The V_N–C_B center in h-boron nitride (No. 194) (at the measured lattice, charge +1, spin 1/2, about C2v symmetry, nucleus: B with 3 N at 1.44 to 1.50 Å, 2.45 Å from the atom with the most spin, mean of 2 alike) was studied in HSE06, where its quadrupole coupling eQVzz/h of ¹¹B equals 3.62 MHz, its field-gradient asymmetry η equals 0.40, its net spin on the atom (in its Voronoi cell) equals 0.008 electrons, its net s spin on the atom (in its PAW sphere) equals 0.002 electrons and its net p spin on the atom (in its PAW sphere) equals 0.007 electrons.